First-principles data

crystal	symmetry	system	functional	result
MgI₂ (magnesium iodide)	-	2D sheet	DFT (PBEsol)	lattice constant a 4.127 Å; height between the outermost atoms 3.337 Å
orthorhombic CNTi₂	Pmm2, orthorhombic	O_C center, 12.5% O	r2SCAN meta-GGA	lattice constant a 2.690 Å; lattice constant b 2.959 Å; lattice constant c 5.128 Å; mean distance from the doped site to its 6 nearest neighbours 2.216 Å; change in volume per atom -0.542 %
monoclinic ordered MoS₁.₇₅Te₀.₂₅	Pm, monoclinic	Re_Mo center (site 3 of 4), 25% Re	PBE+D3(BJ)	lattice constant a 5.502 Å; lattice constant b 3.154 Å; lattice constant c 12.43 Å; mean distance from the doped site to its 6 nearest neighbours 2.498 Å; change in volume per atom -1.009 %
monoclinic PdPtS₂Te₂	Pm, monoclinic	-	PBE+D3(BJ)	lattice constant a 4.722 Å; lattice constant b 3.825 Å; lattice constant c 6.643 Å